Simulation summary

According to HSE06-D3(BJ)//r²SCAN+rVV10, an inhibitor layer of phenol (bound by phenol + OH* → C6H5O* + H2O) on amorphous SiO2 surface bearing 4.1 OH groups per nm² (lateral cell area: 1.45 nm²) (remark: r2SCAN+rVV10 missed its lab check on layers' densities and losses; one patch of a glass that a learned potential made; the slab has a lower form; this layer may not form) has a saturation coverage (until sites run out or further molecules gain over 0.7 eV less than the first) of 4.1 molecules per nm².
According to r²SCAN, an In atom (bonded to 5 O at 2.07 to 2.24 Å) in melt-quenched amorphous InGaZnO4 (quench rate 3 K/ps) (undefected host, quenched structure no. 1) (remark: such values missed their lab check, which had only other elements; a learned potential made the glass) has a quadrupole coupling C_Q of ¹¹⁵In of -145 MHz and a field-gradient asymmetry η of 0.59.
According to transition-state theory on RPBE//r²SCAN+rVV10, the reaction NMe2* → NMe* + CH3* (ligand's decomposition on a metal; following HNMe2 → NMe2* + H) on Ir(111) clean surface (1.02 nm² slab cell) has a log10 of the rate constant of crossing the barrier in s⁻¹ (100 °C) of -7.0, a log10 of the rate constant of crossing the barrier in s⁻¹ (200 °C) of -2.7, a log10 of the rate constant of crossing the barrier in s⁻¹ (300 °C) of 0.1 and a log10 of the rate constant of crossing the barrier in s⁻¹ (400 °C) of 2.2.
At the optB88-vdW//rev-vdW-DF2 level, the reaction Ti(C6H6)2(g) + 6 AlH(CH3)2(g) → TiAl(s) + 5 Al(CH3)3(g) + 3/2 C6H6(g) (remark: this method missed its lab check, putting depositions too far uphill) shows an electronic reaction energy of -4.49 eV, a reaction free energy with each gas at 1 bar (200 °C) of -3.53 eV, a reaction free energy with each gas at 1 bar (300 °C) of -3.46 eV and a reaction free energy with each gas at 1 bar (400 °C) of -3.37 eV.
According to r²SCAN+rVV10//rev-vdW-DF2, the reaction Ta(CH3CH(CH2)CH3)F4* + H* → TaF4* + CH3CH(CH3)CH3* on Al-terminated Al3Ta(110) (remark: the same calculation in rev-vdW-DF2 missed its lab check; a lower minimum lies just before the saddle) has an activation barrier from the separately adsorbed reactants of 0.36 eV.
According to r²SCAN, Re_Cu in θ-CuAl2 [No. 140] (remark: not checked against measurements) has a lowest principal value of the elastic dipole (positive if it expands the crystal) of 4.1 eV, a middle principal value of the elastic dipole (positive if it expands the crystal) of 5.5 eV and a highest principal value of the elastic dipole (positive if it expands the crystal) of 5.5 eV.
According to ωB97M-V//PBE0-D3(BJ), the gas-phase reaction BH2N(CH3)2 → BN(CH3)2 + H2 (remark: not checked against measurements) has a reaction enthalpy at 298 K of 302.8 kJ/mol.
At the harmonic transition-state theory on r²SCAN+rVV10//rev-vdW-DF2 level, B2* → 2 B* on Ru(10-15) (remark: the same calculation in rev-vdW-DF2 missed its lab check on barriers) shows a log10 of the forward rate constant in s⁻¹ (200 °C) of 6.8, a log10 of the forward rate constant in s⁻¹ (300 °C) of 7.9, a log10 of the forward rate constant in s⁻¹ (400 °C) of 8.7 and a log10 of the backward rate constant in s⁻¹ (300 °C, per site at unit coverages) of -0.2.
According to PBE0-D3(BJ) on r²SCAN+rVV10 geometries, the reaction Si-CH3 + HF → Si-F + CH4 of one molecule with one Si-CH3 bond in hydrogenated amorphous silicon carbide (SiC:H) with 42% H (modelled as Si40C44H60) (at one 1.86 Å bond picked as typical, with the attacked Si bonded to 4 C, and the leaving C to 3 H and 1 Si at angles of 107°, 113° and 114° to the bond) (remark: barely checked against measurements; the glass is a bond-switching model; other bonds change too; probably about 0.2 eV too low, to judge by coupled cluster on molecules) has a transition-state energy (relative to the free gas and the empty glass) of 1.80 eV and an activation barrier (from the molecule's lowest state beside the bond) of 1.82 eV.
At the PBEsol level, TaC [Fm-3m] (in tension along [100], other stresses relaxed) (remark: not checked against measurements; in r2SCAN an instability sets in before the peak) shows an engineering tensile strain at the peak stress of 15 %.
At the r²SCAN level, hydrogen interstitial migration in orthorhombic TiSi2 [No. 63] (at the highest-energy saddle point for 3D diffusion, H coordinated by 2 Si) (remark: rough, from a coarse k-mesh) shows a relaxation volume of 5.9 Å³.
According to ωB97M-V/SMD//B3LYP-D4, the fifth transition state in the aqueous cleavage of the Si-N bond of Si(NH2)3-NHSiF3 (a cluster model of silicon nitride) by acid hydrolysis with H3O⁺ (3 further explicit waters, etchant at 1 mol/L, associative path; at this point: Si-N breaks and H transfer) has a Si-N Wiberg bond order (bond to the leaving group) of 0.10, an intrinsic atomic orbital charge on the central Si of 1.81 e and an intrinsic atomic orbital charge on the leaving N of -1.25 e.
At the PBE0-D3(BJ) level, the gas-phase reaction NbO(OtBu)3 → NbO(OH)(OtBu)2 + Me2C=CH2 shows a magnitude of the transition state's imaginary frequency of 968 cm-1, a C-H distance in the transition state (breaking bond) of 1.194 Å, a O-C distance in the transition state (breaking bond) of 2.407 Å and a O-H distance in the transition state (forming bond) of 1.562 Å.
According to ωB97M-V//ωB97X-D3(BJ), the gas-phase dissociation n-C3F7I → n-C3F7 + I (parent molecule: heptafluoro-1-iodopropane) (remark: not checked against measurements) has a bond dissociation energy at 0 K of 2.15 eV.
At the r²SCAN level, V_Si in β-Si3N4 [No. 176] (total magnetic moment 1 μB for q = -1 and 0 μB for q = -2) (remark: such values missed their lab check) shows an effective phonon energy (charge -1, along the -1/-2 configuration coordinate) of 48 meV, a relaxation energy (charge -2, from the geometry of charge -1) of 0.87 eV, a Huang Rhys factor (charge -2, from the geometry of charge -1) of 14, an effective phonon energy (charge -2, along the -1/-2 configuration coordinate) of 55 meV and an emission width at 0 K (electron capture at charge -1) of 0.62 eV.
At the rev-vdW-DF2 level, the bond-breaking step NH3* → NH2* + hydrogen adatom on molybdenum (110) with a preadsorbed CH2CHCH2 density of 1.8 nm⁻² (simulation cell of 1.12 nm² in the surface plane) (remark: this method missed its lab check on clean surfaces' barriers) shows an activation barrier from the adsorbed reactant of 0.68 eV, a reverse activation barrier from the separately adsorbed products of 1.66 eV and an energy of the transition state less that on the clean surface, both relative to the gas of 0.05 eV.